{"compound": "Si (silicon)", "system": "Fe on a lattice site (Fe_Si), net spin 4 μB at charge 0 and 5 μB at charge -1", "method": "HISS", "remark": "the spin is unsure; this method missed its lab check", "(0/-) charge transition level above the VBM [eV]": 0.50, "(0/-) charge transition level below the CBM [eV]": 0.93}
{"compound": "tetragonal zirconia", "system": "P at the O position (P_O)", "method": "hybrid DFT (HSE06)", "remark": "the host's gap may be too narrow; not checked against measurements", "(+/-) charge transition level above the VBM [eV]": 3.76, "(+/-) charge transition level below the CBM [eV]": 1.97}
{"compound": "beta-Ga2O3", "space_group": "C2/m", "system": "N on O's site next to interstitial H, in its lowest form at each charge", "method": "DD-r²SCAN", "remark": "the pair may not be bound; not checked against measurements", "(2+/0) charge transition level above the VBM [eV]": 1.77, "pressure dependence of the (+2/0) level above E_V, d(E_T − E_V)/dP [meV/GPa]": -9, "linear pressure coefficient of E_CBM − ε(+2/0) [meV/GPa]": 54}
{"compound": "Au adatom on freestanding monolayer 2H-WS2 under 4% biaxial tensile strain", "method": "hybrid DFT (HSE06)", "remark": "such values missed their lab check", "(+/0) charge transition level above the VBM [eV]": 0.34, "(+/0) charge transition level below the CBM [eV]": 1.04, "(+1/0) transition level referenced to vacuum [eV]": -5.55}
{"compound": "AlN (aluminum nitride)", "system": "P interstitial defect (P_i)", "method": "DD-RSH-CAM", "remark": "a lower state may be missing; a charge may not be stable; the guest may have taken a host atom's site; this method missed its lab check", "(-/3-) charge transition level above the VBM [eV]": 6.37, "(-/3-) charge transition level below the CBM [eV]": 0.03}
{"compound": "a vacancy of Te in free-standing monolayer 2H-WTe2", "method": "hybrid DFT (HSE06)", "remark": "such values missed their lab check", "(2+/0) charge transition level above the VBM [eV]": -0.37, "(2+/0) charge transition level below the CBM [eV]": 1.90, "(+2/0) transition level referenced to vacuum [eV]": -5.37, "(0/-) charge transition level above the VBM [eV]": 1.32, "(0/-) charge transition level below the CBM [eV]": 0.21, "(0/-1) transition level referenced to vacuum [eV]": -3.68}
{"compound": "hexagonal lanthanum oxide", "system": "Bi at the La position (Bi_La), in its lowest form at each charge", "method": "DD-r²SCAN", "remark": "not checked against measurements", "(2+/0) charge transition level above the VBM [eV]": 1.78, "pressure dependence of the (+2/0) level above E_V, d(E_T − E_V)/dP [meV/GPa]": -12, "linear pressure coefficient of E_CBM − ε(+2/0) [meV/GPa]": 15}
{"compound": "adsorbed Ti atom on suspended monolayer GeS with the puckered, black-phosphorus-like structure", "method": "dielectric-dependent range-separated hybrid r²SCAN", "remark": "the same atoms are lower as another defect; such values missed their lab check", "(2+/+) charge transition level above the VBM [eV]": 0.64, "(2+/+) charge transition level below the CBM [eV]": 2.82, "(+2/+1) transition level referenced to vacuum [eV]": -5.50, "(+/0) charge transition level above the VBM [eV]": 1.33, "(+/0) charge transition level below the CBM [eV]": 2.13, "(+1/0) transition level referenced to vacuum [eV]": -4.81}
{"compound": "an extra La atom in amorphous Si2N2O", "system": "mean over cells' lowest sites", "method": "r²SCAN+rVV10 on r²SCAN geometries", "remark": "not checked against measurements; a learned potential made the glass; the guest binds to a flaw of the glass in some cells", "(3+/+) charge transition level above the VBM [eV]": 0.64}
{"compound": "P_S in free-standing monolayer 1T-SnS2", "method": "rev-vdW-DF2", "remark": "such values missed their lab check", "(2+/+) charge transition level above the VBM [eV]": -0.55, "(2+/+) charge transition level below the CBM [eV]": 2.03, "(+2/+1) transition level referenced to vacuum [eV]": -7.49, "(+/-) charge transition level above the VBM [eV]": 0.83, "(+/-) charge transition level below the CBM [eV]": 0.65, "(+1/-1) transition level referenced to vacuum [eV]": -6.12}
{"compound": "cubic yttrium oxide", "system": "N interstitial defect (N_i)", "method": "G0W0 from r²SCAN + r²SCAN relaxation energies", "remark": "a lower state may be missing; the host's gap may be too narrow; not converged with the cell's size; not checked against measurements", "(3+/2+) charge transition level above the VBM [eV]": 0.74, "(0/-) charge transition level above the VBM [eV]": 3.25}
{"compound": "ordered Sc0.125Al0.875N", "space_group": "Cm, no. 8", "system": "Ru at the Al position (Ru_Al), an ordered alloy, on the 2a site with 4 N neighbours at a mean 1.91 Å", "method": "r²SCAN with HSE06 band edges", "remark": "less sure for a partly filled d or f shell; the host's gap may be too narrow", "(2+/+) charge transition level above the VBM [eV]": 1.36, "(2+/+) charge transition level below the CBM [eV]": 3.98, "(+/0) charge transition level above the VBM [eV]": 2.75, "(+/0) charge transition level below the CBM [eV]": 2.60, "(0/-) charge transition level above the VBM [eV]": 3.56, "(0/-) charge transition level below the CBM [eV]": 1.78}
{"compound": "substitutional nitrogen impurity (N_O) in amorphous InGaZnO4", "system": "at an O site originally bonded to Ga at 1.82 Å, In at 2.10 Å, In at 2.11 Å", "method": "DFT (r2SCAN)", "remark": "a learned potential made the glass; not checked against measurements, and a related check on crystals missed; one site in one model; in a larger cell the conduction band may take its electrons", "(+/-) charge transition level above the VBM [eV]": 0.72}
{"compound": "monoclinic hafnium oxide", "system": "Re at the Hf position (Re_Hf), in its lowest form at each charge", "method": "DD-r²SCAN", "remark": "not checked against measurements", "(+/0) charge transition level above the VBM [eV]": 3.31, "pressure dependence of the (+1/0) level above E_V, d(E_T − E_V)/dP [meV/GPa]": 38, "linear pressure coefficient of E_CBM − ε(+1/0) [meV/GPa]": -30}
{"compound": "interstitial oxygen in amorphous indium gallium zinc oxide (In:Ga:Zn = 4:1:1)", "system": "at a site where it rests at charge 0 as a peroxide ion, with O bonded to In at 2.12 Å, In at 2.29 Å, and O bonded to Ga at 2.07 Å, In at 2.17 Å, In at 2.49 Å", "method": "DFT (r2SCAN)", "remark": "a learned potential made the glass; not checked against measurements, and a related check on crystals missed; one site in one model; includes a lasting rearrangement of the glass", "(0/2-) charge transition level above the VBM [eV]": 0.60}
{"compound": "substitutional defect Ga_Mo in an unsupported 2H-MoS2 sheet one monolayer thick", "method": "r²SCAN+rVV10 with spin–orbit coupling", "remark": "such values missed their lab check", "(+/0) charge transition level above the VBM [eV]": -0.09, "(+/0) charge transition level below the CBM [eV]": 1.82, "(+1/0) transition level referenced to vacuum [eV]": -6.21, "(0/-) charge transition level above the VBM [eV]": 1.06, "(0/-) charge transition level below the CBM [eV]": 0.67, "(0/-1) transition level referenced to vacuum [eV]": -5.06}
{"compound": "Mo adatom adsorbed above the outer Se atomic plane of free-standing monolayer Janus 2H-MoSSe", "method": "rev-vdW-DF2", "remark": "the same atoms are lower as another defect; such values missed their lab check", "(+/0) charge transition level above the VBM [eV]": 0.73, "(+/0) charge transition level below the CBM [eV]": 0.88, "(+1/0) transition level referenced to vacuum [eV]": -5.13, "(0/-) charge transition level above the VBM [eV]": 1.44, "(0/-) charge transition level below the CBM [eV]": 0.18, "(0/-1) transition level referenced to vacuum [eV]": -4.43}
{"compound": "zinc-blende boron nitride", "system": "O at the N position (O_N), in its lowest form at each charge", "method": "DFT (r2SCAN)", "remark": "not checked against measurements", "(+/-) charge transition level above the VBM [eV]": 4.80, "pressure dependence of the (+1/-1) level above E_V, d(E_T − E_V)/dP [meV/GPa]": 13, "linear pressure coefficient of E_CBM − ε(+1/-1) [meV/GPa]": -10}
{"compound": "a-In2O3 with interstitial O", "system": "mean over sites", "method": "DFT (r2SCAN)", "remark": "a learned potential made the glass; not checked against measurements, and a related check on crystals missed", "(0/2-) charge transition level above the VBM [eV]": 0.64}
{"compound": "interstitial Te atom located within the sheet of suspended monolayer GaTe", "method": "r²SCAN+rVV10", "remark": "the same atoms are lower as another defect; such values missed their lab check", "(+/0) charge transition level above the VBM [eV]": -0.15, "(+/0) charge transition level below the CBM [eV]": 2.00, "(+1/0) transition level referenced to vacuum [eV]": -5.69, "(0/2-) charge transition level above the VBM [eV]": 2.05, "(0/2-) charge transition level below the CBM [eV]": -0.20, "(0/-2) transition level referenced to vacuum [eV]": -3.49}
{"compound": "substitutional defect Br_Se in an unsupported 2H-MoSe2 sheet one monolayer thick", "method": "hybrid DFT (HSE06)", "remark": "such values missed their lab check", "(+/0) charge transition level above the VBM [eV]": 1.18, "(+/0) charge transition level below the CBM [eV]": 0.80, "(+1/0) transition level referenced to vacuum [eV]": -4.54}
{"compound": "cubic diamond (carbon)", "system": "N–vacancy defect pair (N_C–V_C), in its lowest form at each charge", "method": "hybrid DFT (HSE06)", "(0/-) charge transition level above the VBM [eV]": 2.61, "pressure dependence of the (0/-1) level above E_V, d(E_T − E_V)/dP [meV/GPa]": -1, "linear pressure coefficient of E_CBM − ε(0/-1) [meV/GPa]": 6}
{"compound": "alpha-GeSe", "space_group": "Pnma", "system": "Sb on Se's site", "method": "r²SCAN+rVV10 with HSE06 band edges", "remark": "a charge may not be stable; this method missed its lab check", "(+/0) charge transition level above the VBM [eV]": 0.05, "(+/0) charge transition level below the CBM [eV]": 1.31, "(0/-) charge transition level above the VBM [eV]": 0.16, "(0/-) charge transition level below the CBM [eV]": 1.20}
{"compound": "alpha-germanium telluride", "system": "Ru at the Ge position (Ru_Ge)", "method": "r²SCAN+rVV10 with HSE06 band edges", "remark": "spin-orbit coupling matters here, and is left out; less sure for a partly filled d or f shell; a charge may not be stable; this method missed its lab check", "(3-/4-) charge transition level above the VBM [eV]": 0.59, "(3-/4-) charge transition level below the CBM [eV]": 0.13}
{"compound": "CuAu-I ordered In0.5Ga0.5As", "space_group": "P-4m2, no. 115", "system": "Ir at the Ga position (Ir_Ga), net spin 0 μB at charge +2 and 1 μB at charge +1", "method": "DD-r²SCAN", "(2+/+) charge transition level above the VBM [eV]": 0.08, "(2+/+) charge transition level below the CBM [eV]": 0.57}
{"compound": "GaN (gallium nitride)", "system": "Ca at the Ga position (Ca_Ga), net spin 1 μB at charge 0 and 0 μB at charge -1", "measured": "GaN (P63mc): defect level above the valence band = 169 meV (for Ca, acceptor, ion-implanted, approximate)", "method": "HISS", "remark": "this method missed its lab check", "(0/-) charge transition level above the VBM [eV]": 0.85, "(0/-) charge transition level below the CBM [eV]": 3.21}
{"compound": "GaSb (gallium antimonide)", "system": "Cr at the Ga position (Cr_Ga)", "method": "DD-RSH-CAM", "remark": "an unsure finite-size correction; spin-orbit coupling matters here, and is left out; may be too deep; less sure for a partly filled d or f shell; this method missed its lab check", "(0/-) charge transition level above the VBM [eV]": 0.22, "(0/-) charge transition level below the CBM [eV]": 0.79}
{"compound": "anatase TiO2", "space_group": "I41/amd", "system": "B on Ti's site", "method": "r²SCAN with HSE06 band edges", "remark": "the host's gap is unsure; the carriers probably lie mostly on the host's atoms; this method missed its lab check", "(3+/2+) charge transition level above the VBM [eV]": 0.99, "(3+/2+) charge transition level below the CBM [eV]": 2.65}
{"compound": "alpha-quartz SiO2", "space_group": "P3221", "system": "Bi on Si's site, net spin 1 μB at charge 0 and 0 μB at charge -1", "method": "DFT (r2SCAN)", "remark": "this method missed its lab check", "(0/-) charge transition level above the VBM [eV]": 2.50, "(0/-) charge transition level below the CBM [eV]": 4.11}
{"compound": "Mo atom inserted into amorphous Si4O5N2", "system": "mean over cells' lowest sites", "method": "r²SCAN+rVV10 on r²SCAN geometries", "remark": "not checked against measurements; a learned potential made the glass", "(2+/+) charge transition level above the VBM [eV]": 1.28, "(+/0) charge transition level above the VBM [eV]": 1.70}
{"compound": "Ru interstitial in hydrogenated amorphous silicon nitride (a-SiN:H, 20 at.% H)", "system": "mean over cells' lowest sites", "method": "r²SCAN+rVV10 on r²SCAN geometries", "remark": "not checked against measurements; the glass is a bond-switching model; charge or spin leaves the guest in some cells; an electronic state is unsure; the guest binds to a flaw of the glass in some cells; inside a band", "(4+/3+) charge transition level above the VBM [eV]": -0.97, "(3+/2+) charge transition level above the VBM [eV]": -0.40}
{"compound": "O-site N in amorphous Ga-Zn mixed oxide ([Ga]:[Zn] = 2:1)", "system": "at an O site originally bonded to Ga at 1.84 Å, Ga at 1.86 Å, Ga at 1.87 Å", "method": "DFT (r2SCAN)", "remark": "a learned potential made the glass; not checked against measurements, and a related check on crystals missed; one site in one model", "(+/-) charge transition level above the VBM [eV]": 0.75}